First-principles data

- NbNiCuIn (space group F-43m), on the lattice of HfNiCuIn: DFT (PBEsol) calculated Eg 0.00 eV
- rhombohedral tin silicide Sn3Si7 (space group R3m, rhombohedral), on the lattice of Ge3Si7: DFT (PBEsol) (remark: without LO-TO splitting) highest optical phonon frequency at Γ 551 cm-1
- tetragonal thallium rubidium sulfide Tl3RbS2 (space group P-4m2, tetragonal), at 0.5 GPa: DFT (PBEsol) cell volume per atom 32.0 A^3/atom
- orthorhombic GeTi3C3Sn (space group Amm2, orthorhombic): DFT (PBEsol) (remark: without LO-TO splitting) highest optical phonon frequency at Γ 608 cm-1
- orthorhombic InAlAsSb (space group Pmmn, orthorhombic): r2SCAN-L average DOS within approximately ±0.2 eV of the Fermi level 0.359 states/eV per atom
- triclinic Ca4AsP11 (space group P1, triclinic), -2% biaxial strain in the (100) plane: DFT (PBEsol) (remark: doubtful) mean clamped-ion dielectric constant 12.78, isotropically averaged refractive index n(λ → ∞) 3.575
- MgBe3Se4 (space group P-43m): PET-OMAD-S (machine-learned potential) arithmetic mean of the Voigt and Reuss shear moduli 34.97 GPa, isotropic Young's modulus in the Voigt–Reuss–Hill (VRH) scheme 89.32 GPa, ω_max(Γ) of the simulation cell 540.1 cm-1, ΔE_mix vs. F-43m MgSe and F-43m BeSe 67.71 meV/atom, Poisson's ratio νH in the Hill approximation 0.277, isotropic aggregate VP 5.326 km/s
- hexagonal LaAgCuGa3 intermetallic (space group P-6m2, hexagonal): PET-MAD-S 1.6 (machine-learned potential) elastic tensor component C44 34.92 GPa, Poisson's ratio νH in the Hill approximation 0.282, isotropic aggregate VP 3.876 km/s, polycrystalline transverse sound velocity 2.136 km/s, elastic Debye temperature θD 267.8 K
- trigonal In4Ga2P3As3 (space group P3m1, trigonal), at 4 GPa: r2SCAN+rVV10 calculated minimum direct energy gap 0.638 eV
- cubic TaNiCuAl intermetallic (space group F-43m, cubic): DFT (PBEsol) (remark: without LO-TO splitting) highest optical phonon frequency at Γ 290 cm-1
- monoclinic AlB3PNAs2 (space group Cm, monoclinic): r2SCAN+SOC (remark: doubtful: the cell and its end members may not have kept one structure) ΔE_mix vs. Cmm2 AlB3P2As2 and Cmm2 AlB3N2As2 64.85 meV/atom
- monoclinic Zn2Si2P3As (space group C2, monoclinic): DFT (r2SCAN) average bond length from Zn to its 4 closest atoms 2.384 Å
- orthorhombic Ti4N3O (space group Cmmm, orthorhombic), on the lattice of Zr4N3O: PBEsol+DMFT calculated Eg 0.00 eV
- orthorhombic lead cadmium telluride PbCd4Te5 (space group Imm2, orthorhombic): WC (remark: doubtful: it includes the strain energy of another functional's geometry) ΔHf -0.30 eV/atom
- trigonal Cd4Hg4S7Se (space group P3m1, trigonal): PET-OMAD-S (machine-learned potential) K0 58 GPa
- tetragonal Li6S2Se (space group I4/mmm, tetragonal): DFT (PBEsol) isotropically averaged refractive index n(λ → ∞) 2.033, signed birefringence (nε − nω) 0.000
- orthorhombic TaIrCu intermetallic (space group Cmcm, orthorhombic): DFT (PBEsol) ΔHf -0.38 eV/atom
- rhombohedral calcium gold phosphide Ca2AuP (space group R3m, rhombohedral): PBE0 calculated minimum direct energy gap 1.726 eV
- cubic calcium fluoride CaF2 (space group Fm-3m, cubic), +1.5% uniaxial strain along [110]: DFT (PBEsol) calculated Eg 7.19 eV [lab value: unstrained CaF2 (fluorite, Fm-3m): band gap 12.0 eV]
- orthorhombic gold fluoride AuF2 (space group Cmce, orthorhombic): BEEF-vdW (remark: doubtful: it relaxed to a cell whose proportions differ from the given one's by over 8%) lowest zone-center optical phonon frequency (negative if imaginary) -42.63 cm-1
- orthorhombic silver lithium telluride AgLiTe (space group Pnma, orthorhombic), on the lattice of NaLiTe: DFT (r2SCAN) (remark: doubtful) static dielectric constant 13.3
- sphalerite-type CdSe, +1.5% uniaxial strain along [110]: DFT (r2SCAN) (remark: without LO-TO splitting) highest optical phonon frequency at Γ 163 cm-1 [lab value: unstrained CdSe (zincblende, F-43m): zone-centre TO phonon 169 cm⁻¹ (300 K)]
- tetragonal Sc4HfTiIn6 intermetallic (space group I4/mmm, tetragonal): PBEsol+DMFT highest long-lived on-site d-electron moment in the paramagnetic (PM) phase 0.485 μB, largest instantaneous d-shell moment m_inst 1.680 μB, QP mass enhancement 1.078
- trigonal indium gallium aluminum arsenide InGa2Al3As6 (space group P3m1, trigonal): hybrid DFT (HSE06) calculated minimum direct energy gap 1.365 eV